Computed values

Crystal; Case; Method; Remark; Lowest unoccupied level of the slab (after the step, with any gaseous product gone, relative to vacuum) [eV]
H-terminated Si(111); "reaction AsH3(g) + H* → AsH2* + H2(g) (exchange with a surface group; the two bonds swap partners) at a surface Si atom, 1.15 nm² cell"; r2SCAN+rVV10; its k-points omit Γ, so the gap may be too wide; -3.75
non-crystalline SiO2 bearing 4.1 surface OH groups per nm²; reaction O-H* + AlMe3 → O-AlMe2* + CH4 (first ligand exchange), 1.45 nm² cell; HSE06-D3(BJ)//r2SCAN+rVV10; one patch of a glass that a learned potential made; -1.72